DFT results

formula & method & remark & relative energy of substitutional H, referenced to the most stable H state there [eV] & energy difference between interstitial H and the most stable state of H there [eV] \\
\hline
H diffusion along the Σ11 (332)[1-10] symmetric tilt grain boundary in bcc Mo & RPBE & the same calculation in r2SCAN missed its lab check & 1.56 & 0.00 \\